Simulation summary

CsTlTe (P3m1) was studied in HSE06, where its V/N equals 47.3 Å3/atom.
An Ag substitutional on Ca (Ag_Ca) (next to 5 Br and 1 Cl) in Br3Ca2Cl (Pm) (1 out of 8) was studied in MACE-MPA-0 (machine-learned potential) (remark: doubtful), where its ΔE_sub equals 5.41 eV.
Within PBEsol, a Mn substitutional on Fe (Mn_Fe) (site 2 of 3) in Fe7Ni (I4/mmm) (1 out of 28) is found to have a density of states within about 0.4 eV of the Fermi energy of 1.126 states/eV per atom, a near-EF spin polarization of -3.56 %, a M_tot per cell of 65.85 μB and a largest atomic spin magnetic moment of 2.457 μB.
An As substitutional on Ge (As_Ge) in BiGe2Ti5 (Fmmm) (1 out of 8) was studied in HSE06, where its density of states within about 0.4 eV of the Fermi energy equals 0.659 states/eV per atom.
Within SCAN, a Zr substitutional on Hf (Zr_Hf) (site 2 of 2) in Hf3N4Ti (Cmmm) (8.33% Zr substitution) is found to have a density of states within about 0.4 eV of the Fermi energy of 0.374 states/eV per atom.
Within HSE06, an O substitutional on N (O_N) (site 5 of 6) in Mo7N8Ta (Cm) (1 out of 16) is found to have a ΔE_sub of -1.26 eV.
Within AM05, an As substitutional on N (As_N) (site 2 of 2) in CN2Nb6 (P312) (1 out of 6) is found to have a density of states within about 0.4 eV of the Fermi energy of 0.432 states/eV per atom.
Within r2SCAN, the neutral N self-interstitial (N_i) in N2OZr2 (I4/mmm) (periodic cell with 25 atoms) is found to have a maximum host-atom displacement Δr_max of 0.442 Å.
Within HSE06, InPbRu (Imma) (remark: doubtful: the cell and its end members may not have kept one structure) is found to have an energy of mixing ΔE_mix (reference states: RuIn2 and RuPb2, both in space group P4/mmm) of 20.36 meV atom⁻¹.
A neutral V interstitial in ScVP2O8 (C2/m) (36-atom cell) was studied in BLYP, where its M_tot per cell equals 11 μB and its largest atomic spin magnetic moment equals 2.617 μB.
ScIn3AlN5 (Imm2) was studied in LDA (remark: doubtful: it includes the strain energy of another functional's geometry), where its ΔEf equals -0.95 eV/atom.
Within HISS, a neutral Hf-on-Bi antisite (Hf_Bi) in Bi2Hf3ZnZr3 (P31m) (periodic cell with 27 atoms) is found to have a density of states within about 0.4 eV of the Fermi energy of 0.486 states/eV per atom.